Within HSE06 on r²SCAN geometries, an O atom (bonded to 3 Ga at 1.82 to 1.86 Å) in Ga<sub>2</sub>O<sub>3</sub> in the amorphous phase (defect-free, quenched sample 3) (remark: such values missed their lab check; a learned potential made the glass) is found to have a ¹⁷O quadrupole coupling constant (C_Q) of 5.18 MHz.
gaseous NbF5(NH3)⁻ (doublet, anion of: amminepentafluoroniobium) was studied in ωB97X-D3(BJ), where its highest fluorine atomic spin population (Hirshfeld) equals 0.06 and its spin population on the ammine ligand from Hirshfeld analysis equals 0.03.